Simulation summary

Task: estimate the DFT (PBEsol) result for A15 Cr3Pt (under 4.5 GPa pressure).
Answer: lowest optical phonon at the zone centre (negative if imaginary) 89.04 cm⁻¹

Q: What does PET-OMAD-S (machine-learned potential) give for rhombohedral indium gallium aluminum arsenide (In2Ga2AlAs5) [R3m]?
A: The energy of formation is -0.26 eV/atom.